PBEsol run on rhombohedral Bi1 Li2 Nb1 O6 (space group R3), R3 order with 60% unlike pairs finished: theoretical density = 5.602 g/cm^3, mean NN distance = 1.927 Å
PBEsol run on orthorhombic O4 Si1 Sn1 (space group Cmmm) finished: theoretical density = 5.877 g/cm^3, mean NN distance = 1.838 Å, unit-cell parameter a = 6.271 Å, cell parameter along the b axis = 6.433 Å, c-axis length = 2.953 Å, average distance from the Sn site to its 6 nearest neighbors = 2.038 Å
PBEsol run on tetragonal Hf1 N2 Nb1 (space group P4/mmm) finished: theoretical density = 11.39 g/cm^3, mean NN distance = 2.217 Å, unit-cell parameter a = 3.135 Å, c-axis length = 4.440 Å, average distance from the Nb site to its 6 nearest neighbors = 2.218 Å
PBEsol run on hexagonal Ga2 Nb1 (space group P6/mmm) finished: theoretical density = 8.197 g/cm^3, mean NN distance = 2.628 Å, unit-cell parameter a = 4.432 Å, c-axis length = 2.767 Å, average distance from the Ga site to its 3 nearest neighbors = 2.559 Å
r2SCAN run on orthorhombic Na2 S3 (space group Cmc2₁) finished: theoretical density = 2.228 g/cm^3, mean NN distance = 2.409 Å, unit-cell parameter a = 6.907 Å, cell parameter along the b axis = 9.030 Å, c-axis length = 6.794 Å, mean distance between the Na site and its first-shell neighbors = 3.012 Å
PBEsol run on trigonal C2 Ge1 Si3 (space group P3m1), at 6 GPa finished: theoretical density = 4.022 g/cm^3, shortest Si–neighbor distance in the first coordination shell = 1.847 Å, ΔV/V0 = -3.949 %
PBE run on rock-salt LaAs, +4.5% biaxial strain in the (001) plane finished: theoretical density = 5.544 g/cm^3, mean NN distance = 3.056 Å, shortest As–neighbor distance in the first coordination shell = 3.056 Å, largest As–ligand distance in the first coordination shell = 3.237 Å, (001) out-of-plane strain = -1.332 %
r2SCAN run on rhombohedral N1 W2 (space group R3̄m) finished: theoretical density = 17.42 g/cm^3, mean NN distance = 2.171 Å, unit-cell parameter a = 2.881 Å, c-axis length = 15.18 Å, average distance from the W site to its 3 nearest neighbors = 2.171 Å; vs experimental value: N1 W2 (cubic, Fm-3m): density 17.7 g/cm³
PBEsol run on rhombohedral Ga1 O3 Sc1 (space group R32) finished: theoretical density = 5.059 g/cm^3, mean NN distance = 1.981 Å, unit-cell parameter a = 5.158 Å, c-axis length = 27.81 Å
PBE run on body-centered tetragonal In finished: theoretical density = 6.929 g/cm^3, mean NN distance = 3.356 Å; vs experimental value: density 7.3 g/cm³ (face-centred tetragonal, 293.2 K)
PBEsol run on tetragonal B2 Fe5 Si1 (space group I4/mcm) finished: theoretical density = 7.291 g/cm^3, mean NN distance = 2.084 Å, unit-cell parameter a = 5.445 Å, c-axis length = 10.11 Å, mean distance between the Fe site and its first-shell neighbors = 2.327 Å; vs experimental value: a = 5.54, c = 10.32 Å (Cr5B3 type)
PBE run on spinel CdIn₂O₄ (space group Fd3̄m) finished: theoretical density = 6.638 g/cm^3, mean NN distance = 2.219 Å, unit-cell parameter a = 9.332 Å, average distance from the Cd site to its 4 nearest neighbors = 2.234 Å; vs experimental value: density 6.92 g/cm³ (spinel, powder), a = 9.115 Å (spinel)